DFT results

technetium silicide Tc2Si (space group I4/mmm); r2SCAN meta-GGA; increase in Raman shift of the highest-energy Raman-allowed mode under a linear compression of 1% 16.9 cm-1
yttrium iridium germanide Y5Ir4Ge10 (space group P4/mbm); r2SCAN meta-GGA; increase in Raman shift of the highest-energy Raman-allowed mode under a linear compression of 1% 18.7 cm-1